Calculated properties

| formula | space group | functional | volume [Å³ per atom] |
|---|---|---|---|
| Hf5MoN6 | No. 189 | PET-OMat-S (machine-learned potential) | 11.4 |